Calculated properties

a-InGaZnO4 at a low density of 5.53 g/cm³, O atom (bonded to 1 In, 1 Ga and 1 Zn; 3.60 Å from the defect) at an O vacancy holding two H (charge +2; as one H on metal and a hydroxyl; the missing O was bonded to 1 Ga and 2 Zn; nearest metals Ga at 2.1 Å, Zn at 2.2 Å, Zn at 2.5 Å, Zn at 3.3 Å and Ga at 3.9 Å) by DFT-r2SCAN (remark: such values missed their lab check; a learned potential made the glass) => ¹⁷O C_Q 5.59 MHz, EFG asymmetry parameter η 0.47